Calculated properties

crystal; case; functional; remark; result
hydrolytic Si–O cleavage facilitated by aqueous ethylenediamine in a Si(OSiH3)2(OH)-OSiH3 cluster representing SiO2; 3 additional explicit water molecules, 1 M etchant, associative mechanism; ωB97M-V/SMD//B3LYP-D4; this method missed its lab check; "free energy of the pre-reaction complex with respect to the isolated reactants at 25 °C 1.8 kJ mol⁻¹; free energy of TS1 (Si–O formation with H transfer) relative to the isolated reactants at 25 °C 48.1 kJ mol⁻¹; ΔG(INT1, adduct) at 25 °C relative to separated reactants 38.6 kJ mol⁻¹; ΔG(IM2) relative to isolated reactants (adduct, T = 25 °C) 15.2 kJ mol⁻¹; Gibbs free energy change from the isolated reactants to transition state 3 (silicon–oxygen bond scission) at 25 °C 46.3 kJ mol⁻¹; free energy of the product complex with respect to the isolated reactants at 25 °C 7.4 kJ mol⁻¹"
oxidative attack of the aqueous HO2⁻ ion on the Si–Ge bond of Si(OSiH3)(GeH3)2-GeH3 (a model cluster for SiGe covered by its native oxide); 3 more waters included explicitly, 1 mol dm⁻³ etchant, oxidation proceeds stepwise; LC-ωPBE-D3(BJ)/SMD//B3LYP-D4; this method missed its lab check; "free energy of the pre-reaction complex with respect to the isolated reactants at 25 °C 23.7 kJ mol⁻¹; free energy of the adduct intermediate relative to the isolated reactants at 25 °C 6.1 kJ mol⁻¹; free energy of the second transition state (formation of the Ge-O bond, cleavage of the Si-Ge and O-O bonds and hydrogen transfer) with respect to the isolated reactants at 25 °C 42.1 kJ mol⁻¹; free energy of the product complex with respect to the isolated reactants at 25 °C -441.0 kJ mol⁻¹"
cleavage of the Si–Si bond in the Si cluster model SiH2(OH)-SiH2SiH3 by HF in water; 3 additional explicit water molecules, 1 M etchant, associative mechanism; DLPNO-CCSD(T)/CBS//B3LYP-D4 plus ωB97M-V/SMD solvation; this method missed its lab check; "free energy of the pre-reaction complex with respect to the isolated reactants at 25 °C 25.7 kJ mol⁻¹; free energy of TS1 (Si–F formation with H transfer) relative to the isolated reactants at 25 °C 68.0 kJ mol⁻¹; ΔG(INT1, adduct) at 25 °C relative to separated reactants 59.1 kJ mol⁻¹; ΔG(separated reactants → TS2) for Si–Si bond cleavage at 25 °C 86.7 kJ mol⁻¹; ΔG of the second intermediate vs. separated reactants (bond broken, new group bound to the center, 25 °C) 70.4 kJ mol⁻¹; free energy of the product complex with respect to the isolated reactants at 25 °C -93.5 kJ mol⁻¹"
the aqueous cleavage of the Si-O bond of SiF3-OSiH3 (a cluster model of SiO2) by water (helped by HF); 3 further explicit waters, etchant at 1 mol/L, associative path; LC-ωPBE-D3(BJ)/SMD//B3LYP-D4; this method missed its lab check; "free energy of the pre-reaction complex with respect to the isolated reactants at 25 °C 30.2 kJ mol⁻¹; Gibbs free energy of the first transition state (Si-O bond formation) relative to the separated reactants at 25 °C 40.2 kJ mol⁻¹; ΔG(INT1, adduct) at 25 °C relative to separated reactants 14.1 kJ mol⁻¹; G(TS2, 2 H transfers) − G(separated reactants) at 25 °C 24.3 kJ mol⁻¹; ΔG(IM2) relative to isolated reactants (adduct, T = 25 °C) 14.4 kJ mol⁻¹; G(INT3, adduct) − G(separated reactants) at 25 °C 37.4 kJ mol⁻¹"